{"compound": "Cd1 Na2 O6 Rh2", "space_group": "C2/m", "method": "r2SCAN", "average spin moment per Rh atom including induced moments [Bohr magnetons]": 1}
{"compound": "BaRhPtBi2", "space_group": "P21/m", "method": "r2SCAN+rVV10", "g(EF) [per eV per atom]": 0.56}
{"compound": "Ba1 Br1 N1 Sr1", "space_group": "R3m", "method": "r2SCAN+rVV10", "formation energy from the elements [eV atom⁻¹]": -1.5}
{"compound": "As1 Te1 Tl5", "space_group": "P21/m", "method": "r2SCAN+rVV10", "principal EFG component Vzz at the As site [×10²¹ V/m²]": -1.57, "(Vxx − Vyy)/Vzz at the As site": 0.62, "absolute value of the nuclear quadrupole coupling constant of arsenic [MHz]": 11.8, "position of the highest-frequency peak in the arsenic NQR spectrum [MHz]": 6.26, "principal EFG component Vzz at the Te site [×10²¹ V/m²]": -6.60, "(Vxx − Vyy)/Vzz at the Te site": 0.29}